crystal  symmetry  theory  result
Li3PrSb2  P-3m1  r²SCAN  nearest-neighbour Li–Sb distance 2.76 angstrom; shortest Li–Li bond length 2.87 angstrom; nearest-neighbour Pr–Sb distance 3.27 angstrom
Al3ZnMg2  Cm, no. 8  r²SCAN  nearest-neighbour Zn–Al distance 2.49 angstrom; nearest-neighbour Mg–Zn distance 2.71 angstrom; nearest-neighbour Mg–Al distance 2.75 angstrom
Ag5Rh2La4  P2/m, no. 10  r²SCAN  shortest Ag–Ag bond length 2.78 angstrom; nearest-neighbour La–Rh distance 2.79 angstrom; nearest-neighbour Rh–Ag distance 2.82 angstrom
GaSr2GeTe5  Cmc21, no. 36  r2SCAN+rVV10  nearest-neighbour Ga–Te distance 2.59 angstrom; nearest-neighbour Ge–Te distance 2.68 angstrom; nearest-neighbour Sr–Te distance 3.31 angstrom
Co3Se2S2  C2/m, no. 12  r²SCAN  nearest-neighbour Co–S distance 2.23 angstrom; nearest-neighbour Co–Se distance 2.43 angstrom
Ti2KSe4  P2/m, no. 10  r2SCAN+rVV10  nearest-neighbour Ti–Se distance 2.56 angstrom; nearest-neighbour K–Se distance 3.24 angstrom
NbTe2  R-3m, no. 166  r2SCAN+rVV10  nearest-neighbour Nb–Te distance 2.80 angstrom
CrCoCuO4  P4122, no. 91  r2SCAN+U  nearest-neighbour Co–O distance 1.95 angstrom; nearest-neighbour Cr–O distance 1.96 angstrom; nearest-neighbour Cu–O distance 2.00 angstrom
Ba2Y2CuPtO8  Pnma  r²SCAN  nearest-neighbour Cu–O distance 1.97 angstrom; nearest-neighbour Pt–O distance 2.02 angstrom; nearest-neighbour Y–O distance 2.24 angstrom; nearest-neighbour Ba–O distance 2.63 angstrom
Pd5Ba2Si4  Cmce, no. 64  r²SCAN  nearest-neighbour Pd–Si distance 2.40 angstrom; nearest-neighbour Ba–Pd distance 3.24 angstrom
Zr2CSb  R-3m, no. 166  r²SCAN  nearest-neighbour Zr–C distance 2.33 angstrom; nearest-neighbour Zr–Sb distance 3.05 angstrom
Ir2La4S  C2/m, no. 12  r²SCAN  nearest-neighbour La–Ir distance 2.82 angstrom; nearest-neighbour La–S distance 3.06 angstrom
ordered Cd0.5Zn0.5O  Cm, no. 8  r²SCAN  nearest-neighbour Zn–O distance 1.92 angstrom; nearest-neighbour Cd–O distance 2.19 angstrom
Yb2P2O7  C2/m  r²SCAN  nearest-neighbour P–O distance 1.52 angstrom; nearest-neighbour Yb–O distance 2.34 angstrom
CuNiMg4  P6222, no. 180  r²SCAN  nearest-neighbour Ni–Cu distance 2.58 angstrom; nearest-neighbour Mg–Ni distance 2.66 angstrom
CsPuTaO6  Imma  r2SCAN+U  nearest-neighbour Ta–O distance 1.95 angstrom; nearest-neighbour Pu–O distance 2.04 angstrom; nearest-neighbour Cs–O distance 3.29 angstrom